Simulation summary

| formula | space group | case | method | mean atomic volume [Å³/atom] |
|---|---|---|---|---|
| WMoO6 | R3m, No. 160 | biaxial ε∥ = -1%, (0001) plane | r2SCAN meta-GGA | 14.0 |
| Ta2SnSi3C6 | P1, No. 1 | - | GGA-PBEsol | 12.6 |
| Sc4PtCo2Ga | R-3m, No. 166 | - | GGA-PBEsol | 16.3 |
| Fe6PtPd | C2/m, No. 12 | C2/m ordering | MACE-MPA-0 (machine-learned potential) | 13.0 |
| Y2Fe2In | Cmmm, No. 65 | biaxial ε∥ = -0.8%, (010) plane | SevenNet-l3i5 (machine-learned potential) | 21.1 |
| Sr4WSnO8 | P4/mmm, No. 123 | [100] axis strained uniaxially by +4.5% | MACE-MPA-0 (machine-learned potential) | 15.4 |
| Ru6CuRhAl16 | C2/m | +1% biaxial strain in the (001) plane | r2SCAN meta-GGA | 13.9 |
| Sr2HfPtO6 | C2/m | at 10 GPa | HSE06 hybrid DFT | 12.2 |